According to r2SCAN on r2SCAN+rVV10 geometries, the reaction Si-O + H2O → Si-OH + H-O of one molecule with one Si-O bond in organosilicate glass (SiCOH) with one methyl group to three Si (modelled as Si30C10O55H30) (lowest found in a search over such bonds) (remark: barely checked against measurements; the glass is a bond-switching model; probably about 0.2 eV too low, to judge by coupled cluster on molecules) has a saddle-point energy (isolated molecule + pristine glass taken as zero) of 0.69 eV.
According to r2SCAN+rVV10, a free-standing (101) film of 8 cation layers cut from polar orthorhombic (Pca21) Hf0.5Zr0.5O2 (polar axis c, Hf and Zr in alternate planes, with 1 × (OH⁻ added on the positive face and H⁺ added on the negative face) per 37 Å² cell) (remark: not checked against measurements) has a surface energy γ (mean of both faces, relative to the crystal and free H2O at 0 K) of 1.47 J/m^2, a formation energy relative to monoclinic P21/c bulk and gas-phase H2O at 0 K of 459.3 meV per cation, a polymorph energy of the bulk from which the slab was cut, measured from the monoclinic (P21/c) bulk of 38.7 meV per cation and a formation energy per pair of surface charges from the clean film and H2O (negative when energetically favoured) of -3.410 eV.
At the rev-vdW-DF2 level, CH3Cl on the Sc/Si-terminated ScSi(010) surface (c < a < b setting) (remark: this method missed its lab check on binding energies; the program warned about an electronic state) shows a ΔG of adsorption at 200 °C and a pressure of 10 Pa, harmonic adsorbate model of 0.45 eV, a ΔG of adsorption at 300 °C and a pressure of 10 Pa, harmonic adsorbate model of 0.65 eV and a ΔG of adsorption at 400 °C and a pressure of 10 Pa, harmonic adsorbate model of 0.86 eV.
At the DFT-HSE06 level, an Al-vacancy complex in Si (silicon) (net spin 1 μB at charge 0 and 2 μB at charge -1) (remark: the spin is unsure; such barriers missed their lab check, and real ones can be far lower) shows a ΔEb for electron capture, q = 0 (classical, from potential energy curves along the configuration coordinate) of 0.59 eV.
At the PBE0-D3(BJ)//ωB97X-D3(BJ) level, the dissociation of PtF4 into PtF3 and F in the gas phase (remark: not checked against measurements) shows a BDE(0 K) of 3.06 eV.
At the PBEsol ΔSCF on r2SCAN+rVV10 geometries level, a surface O atom (bonded to Hf, and to Si of the adsorbate; 0.1 Å above the adsorbate-free surface's top heavy atom) beside reacted Si(nPr)Cl3 (split into C3H7Cl2Si (on Hf and O) and Cl (on Hf)) on hydroxylated m-HfO2(-111) slab with 2.3 singly coordinated and 2.3 bridge-bonded OH groups per nm² of surface (coverage 0.76 per nm²) (remark: its lab check passed, but had no case like this; other products may be lower) shows an O 1s BE (vs. E_vac of the adsorbate-free surface, one-point calibration to experiment) of 535.97 eV and an O 1s relative binding energy (substrate line set to zero) of 0.62 eV.
At the HSE06 on r2SCAN geometries level, a Ga atom (neighbours O at 1.81, 1.85, 1.89 and 1.91 Å; nearest metal In at 2.83 Å; 3.72 Å from the defect) at an O vacancy (charge +1; the missing O was bonded to 2 In and 1 Ga; nearest metals In at 1.8 Å, Ga at 2.0 Å, Zn at 3.0 Å, In at 3.1 Å and Ga at 3.4 Å) in amorphous InGaZnO4 of low density (4.75 g/cm³) (remark: a learned potential made the glass; this form is never the stable one in HSE06) shows a site-projected s spin magnetisation (PAW sphere) of -0.001 electrons, an atomic p spin population (PAW sphere) of -0.002 electrons and a d-orbital spin population in the atom's PAW sphere of -0.001 electrons.
According to r2SCAN + dilute-defect thermodynamics with r2SCAN vibrations, the Al vacancy in cubic Al2Ca (space group Fd-3m) (remark: this method missed its lab check on diffusion in compounds) has a lg cd at thermal equilibrium, 400 °C, stoichiometric material, cd per lattice site of -9.0, a base-10 logarithm of the equilibrium number of defects per lattice site at 400 °C in off-stoichiometric material with 0.2 at.% excess aluminum of -11.2 and a base-10 logarithm of the equilibrium number of defects per lattice site at 400 °C in off-stoichiometric material with 0.2 at.% excess calcium of -5.8.
According to DFT-r2SCAN, Cu solute atom in the [001]-tilt Σ5 (210) symmetric grain boundary of bcc Mo (substituting for Mo 0.3 Å from the boundary plane, one solute atom per 0.89 nm²) (remark: this method missed its lab check) has a segregation energy from substitutional solution in bulk molybdenum (negative when the solute is bound) of -1.05 eV.
At the optB88-vdW//rev-vdW-DF2 level, the reaction CHOH* → CH* + OH* on Si-terminated ZrSi2(021) (axes c < a < b) (remark: the same calculation in rev-vdW-DF2 missed its lab check) shows a reaction barrier measured from the adsorbed reactant of 0.74 eV.
According to HSE06-D3(BJ)//r2SCAN+rVV10 with a ωB97M-V cluster correction, the reaction MoF5* + H2 → MoHF4* + HF on surface product of MoF6 + N-H* → N-MoF5* + HF on a-Si3N4 with 4.3 NH2 and 4.3 NH sites per square nanometer (1.16 nm² cell) (remark: not checked against measurements; its edge-sharing tetrahedra may be unusually reactive; one patch of a glass that a learned potential made; the precursor's own reaction is doubtful; the slab has a lower form) has a final-state energy with products adsorbed, relative to reactants at infinite separation of 0.47 eV, an E(separated products) − E(separated reactants) of 1.10 eV and an energy required to desorb the gaseous product of 0.64 eV.
At the DFT-PBEsol level, the band of the rock of CH3 bonded to C (mixed with the C-C stretch of CH2 bonded to C and Si; the lower in wavenumber of 2 such; one mode per cell) at the reacting site after the step O-H* + Si(nPr)Cl3 → O-Si(nPr)Cl2* + HCl on amorphous SiO2 with 4.1 OH/nm² (1.5 nm² cell) (remark: not checked against measurements; one small patch, and a learned potential made the glass; the product may have lower forms; rough, from few k-points) shows an infrared band strength per cell, summed over the two in-plane axes of 10 km/mol.
At the PBE0-D3(BJ)//ωB97X-D3(BJ) level, gaseous SBr (name: sulfur monobromide) shows an IP_ad of 9.31 eV.
According to HSE06 (partly with r2SCAN force constants) + Boltzmann transport (3- and 4-phonon and isotope scattering), alpha-gallium oxide (300 K, relaxation-time approximation) has a phonon mean free path at 10% cumulative thermal conductivity of 3.2 nm, a phonon mean free path at 50% cumulative thermal conductivity of 60 nm and a phonon mean free path at 90% cumulative thermal conductivity of 510 nm.
According to r2SCAN ΔSCF on r2SCAN+rVV10 geometries, an O atom (bonded to C, and to Al of the surface; one of 3 alike) of intact adsorbed W(CO)6 on clean α-Al2O3(0001) surface (coverage 0.73 per nm²) (remark: its lab check passed, but had no case like this) has an initial-state term of ΔEB(O 1s) relative to the substrate line of 5.64 eV.
At the DFT-r2SCAN level, vacancy-compensated Sr-doped Pca2₁ HfO2, Sr on 3.12% of cation sites and vacancies on 1.56% of O sites ((001) film at -2% biaxial strain, one quasi-random Hf31SrO63 cell, uniform polarization reversal through the tetragonal structure) (remark: the same calculation in r2SCAN+rVV10 missed its lab check; the tetragonal structure is distorted; real films switch at far lower fields) shows a homogeneous-switching coercive field from the path's steepest slope, forward of 23.7 MV/cm and a backward intrinsic coercive field (maximum-slope estimate from the switching path) of 13.4 MV/cm.
According to TASK, interstitial H near the interface of amorphous HfO2 on amorphous InGaZnO4 (1.3 Å into the amorphous HfO2 from interface 1, bonded to 1 O at charge +1, bonded to 2 Hf at charge -1) (remark: one site in one model; shallow levels aren't counted) has an only stable charge state within the gap of amorphous InGaZnO4 of 1 e.
According to r2SCAN+rVV10, one Al atom on free-standing graphene with a six-atom hole (one ring) whose 6 rim atoms are replaced by O (where it lands) has an atoms-in-molecules (AIM) charge on Al of 1.00 e, an atomic moment of aluminum by Hirshfeld analysis of 0.00 μ_B, a total magnetic moment of 0 μ_B and a d_min(Al–O) of 2.26 Å.
At the a mean-field microkinetic model on r2SCAN+rVV10//rev-vdW-DF2 (worse than guessing on published processes) level, thermal ALD of Ru on Ru(0001) from Ru(Me-amd)2(CO)2, then NH3, then H2 (doses: 10 Pa for 2 s then 100 Pa for 10 s then 100 Pa for 10 s, with 5 s purges, Me-amd: N,N'-dimethylacetamidinate) (remark: this model missed its lab check; the model has no sink for the precursor's carbon, so any that stays limits growth; no sign that the precursor is stable) shows a maximum deposition temperature within the ALD window, scanned from 50 to 400 °C of 400 °C.
According to DD-RSH-CAM, a substitutional Sn impurity at the Mg site in rutile magnesium fluoride has a most positive stable charge state of 2 e and a lowest stable net charge of -2 e.
At the HSE06 on r2SCAN geometries level, a Zn atom (neighbours O at 1.91, 1.92 and 2.00 Å; nearest metal Zn at 3.00 Å; 2.01 Å from the defect) at an O vacancy (charge +1; the missing O was bonded to 1 In and 3 Zn; nearest metals Zn at 1.9 Å, Zn at 2.0 Å, Zn at 2.4 Å, In at 2.6 Å and Zn at 3.1 Å) in amorphous In-Zn mixed oxide with a molar In-to-Zn ratio of 1:3 (remark: a learned potential made the glass; it may ionize in a larger cell; this form is never the stable one in HSE06) shows a site-projected s spin magnetisation (PAW sphere) of 0.034 electrons, an atomic p spin population (PAW sphere) of 0.036 electrons and a d-orbital spin population in the atom's PAW sphere of 0.006 electrons.
At the ωB97M-V//r2SCAN+rVV10 level, Hf(NMe2)4 adsorbed on 4H-SiC(0001), with one H on each top Si atom (coverage 1.02 per nm², intact) (remark: not checked against measurements) shows an adsorption energy (negative if bound) of -0.74 eV.
At the r2SCAN+rVV10 level, Ti_5 cluster on monolayer WS2 (remark: this method missed its lab check; reactions weren't searched for, so a lower one may exist) shows an energy of a surface-bond-breaking form relative to the ground-state intact form of -1.81 eV.
At the r2SCAN + SOC level, D019 WIr3 (space group P63/mmc) (r2SCAN structure) shows a ballistic conductance per unit area across the (0001) plane of 0.657 ×10¹⁵ S/m², a ballistic conductance per unit area across the (10-10) plane of 0.602 ×10¹⁵ S/m², a ballistic conductance per unit area across the (11-20) plane of 0.597 ×10¹⁵ S/m² and a ballistic conductance per unit area across the (10-11) plane of 0.699 ×10¹⁵ S/m².